We ran GGA-PBEsol on SnTi3O8 (C2/m, No. 12) (-1.2% biaxial strain in the (001) plane) and found that its calculated band gap is 1.8 eV.